With PBEsol, we obtain for Ga2AlPAs2 (space group Imm2) a bulk modulus of 75 GPa.
Calculations on cubic MgPtAgIn (space group F4̄3m, no. 216) with HSE06 yield a bulk modulus of 111 GPa.
Calculations on tetragonal CaPbCl₄ (space group P4/mmm, no. 123) with optB88-vdW yield a bulk modulus of 41 GPa.
Calculations on orthorhombic LaGaTe₂ (space group Pmc2₁, no. 26) with HISS yield a bulk modulus of 53 GPa.
With PBEsol, we obtain for MgSr2Al7 (space group P-4m2) a bulk modulus of 54 GPa.
Calculations on trigonal BaAl₂SnO₆ (space group P3̄m1, no. 164) with SevenNet-0+D3(BJ) (machine-learned potential) (remark: doubtful: the cell is unstable against strain in DFT) yield a bulk modulus of 137 GPa.
Calculations on triclinic CsGeSe₃ (space group P1̄, no. 2) with PBEsol yield a bulk modulus of 14 GPa.
With SevenNet-0 (machine-learned potential), we obtain for Sc3Zn2Sn (space group P4/mmm) a bulk modulus of 75 GPa.
With PET-MAD-S 1.6 (machine-learned potential), we obtain for rhombohedral HgGa₄As₄Se (space group R3m, no. 160) a bulk modulus of 60 GPa.
With PBEsol, we obtain for orthorhombic Ti₂PtCuAl₄ (space group Amm2, no. 38) a bulk modulus of 134 GPa.
Calculations on tetragonal La₂InCd (space group P4/mmm, no. 123) with HSE06 yield a bulk modulus of 48 GPa.
With HSE06, we obtain for cubic AgPdP (space group F4̄3m, no. 216) a bulk modulus of 122 GPa.
With PET-OMAD-S (machine-learned potential), we obtain for orthorhombic Zr₂PtRuSi₂ (space group Pmn2₁, no. 31) a bulk modulus of 180 GPa.
With PBEsol, we obtain for cubic HfScZnGa (space group F4̄3m, no. 216) a bulk modulus of 105 GPa.
With PBEsol, we obtain for trigonal SrMg₂P₂ (space group P3̄m1, no. 164) a bulk modulus of 58 GPa.
With PBEsol, we obtain for HfCu3S4 (space group P-43m) a bulk modulus of 37 GPa.